First-principles data

DFT-r2SCAN run on BaFeCrF7 (space group C2) finished: ΔE_f = -3.26 eV per atom
DFT-r2SCAN run on Cs2RbHgF5 (space group Amm2) finished: ΔE_f = -2.48 eV per atom
vdW-DF3-opt2 run on BiInSe3 (space group R3m, No. 160) finished: ΔE_f = -0.43 eV per atom
r²SCAN+rVV10 run on BLi4N5 (space group Cmmm, No. 65) finished: ΔE_f = -0.62 eV per atom
DFT-r2SCAN run on Ba2FeReO6 (space group P-6m2) finished: ΔE_f = -2.34 eV per atom
DFT-r2SCAN run on CuAs2O6 (space group C2/m) finished: ΔE_f = -1.16 eV per atom
DFT-HSE06 run on O4Ra2Zr (space group I4/mmm, No. 139) finished: ΔE_f = -3.07 eV per atom
DFT-PBE run on LaPS (space group Pnma, No. 62) finished: ΔE_f = -1.58 eV per atom
DFT-r2SCAN run on CoMn2Ni (space group Fm-3m, No. 225) finished: ΔE_f = -0.25 eV per atom
DFT-r2SCAN run on B8LuZr (space group Cmmm, No. 65), no spin finished: ΔE_f = -0.51 eV per atom
r²SCAN+rVV10 run on I3Zr (space group Pmmn, No. 59) finished: ΔE_f = -1.11 eV per atom [measured: I3Zr (phase not stated): formation enthalpy -397.48 kJ/mol (298 K)]
DFT-r2SCAN run on BaRuGe4 (space group I4/mcm) finished: ΔE_f = -0.32 eV per atom